Simulation summary

r²SCAN predicts that the (110) surface of orthorhombic BeSiN2 (Pna21) has a valence band maximum below the vacuum level of 5.49 eV.
r²SCAN predicts that the (001) Ca₂HfO₄ surface (Pbca) has a valence band maximum below the vacuum level of 4.84 eV.
r²SCAN gives the (112) ordered Ga₀.₅Al₀.₅Sb surface (P-4m2) a valence band maximum below the vacuum level of 4.89 eV.
r2SCAN+rVV10 predicts that the (112) ZnBeTe₂ surface (P-4m2) has a valence band maximum below the vacuum level of 5.45 eV.